Calculated properties

formula & space group & case & functional & c-axis lattice thermal conductivity at 300 K (BTE, PBEsol) [W/mK] \\
\hline
In$_2$TeSe$_2$ & I4$_1$md & temperature: 300 & GGA-PBEsol & 0.52 \\